Within r²SCAN+rVV10, CrB-type ScSi (space group No. 63) is found to have a shear modulus μ of 77 GPa and a Young's modulus of 187 GPa.

Within r²SCANh, Sr24W7AsO48 (space group P-1) is found to have a density of 6.23 g/cm3 and a formation energy with respect to competing phases of 21 meV atom⁻¹.

Within DFT-r2SCAN, MnVO4 (space group No. 15) is found to have a computed VBM–CBM gap of 1.0 eV.

sulvanite Cu3NbTe4 was studied in HSEsol, where its net magnetization equals 0.0 μ_B/atom.

Within DFT-r2SCAN, Pd6Au2Al (space group No. 136) is found to have a bulk modulus B0 of 170 GPa.

MgGeO3 ilmenite was studied in G0W0 from r²SCAN, before the exciton, where its computed fundamental gap from G0W0 without electron–hole interaction equals 7.01 eV.

Within r²SCAN+U, a (110) slab of alpha-MnMoO4 (space group No. 12) is found to have a γ_surf of 0.3 J m⁻².

Within DFT-r2SCAN, Cu2BeGeS4 (space group I-4) is found to have a density of 4.08 g/cm3, a formation energy with respect to competing phases of -1 meV atom⁻¹ and a cohesion energy of 4.03 eV atom⁻¹.

Within DFT-r2SCAN, a (104) slab of Mn3FeGa4 (space group No. 123) is found to have a work function Φ of 4.5 eV.

Within the study of adsorption in HSE06 (starting from r²SCAN's structures), a (111) slab of Zr2Ir6B (space group No. 225) is found to have an adsorption energy E_ads of H at the HSE06 level of -0.946 eV.

CeIr3Si2 (space group Imma) was studied in DFT-r2SCAN (remark: the magnetic order is undecided), where its largest atom-resolved magnetic moment equals 0.85 Bohr magnetons, its magnetization equals 0.10 T, its absolute spin polarisation at the Fermi level equals 66 % and its magnetic energy difference ΔE = E_other − EFM (lowest-energy other order) equals 1 meV per magnetic atom.

MnCo2In8 (space group No. 65) was studied in DFT-r2SCAN, where its shear modulus μ equals 33 GPa and its Young's modulus equals 85 GPa.